First-principles data

1. Zr$_{4}$SeS$_{3}$ (space group No. 107): HSE (remark: doubtful) energy of mixing from ZrS and ZrSe in the P4/nmm structure 20.08 meV/atom